First-principles data

HSE06 gives NiPbAtO6 in P312 a computed band gap of 0.12 eV.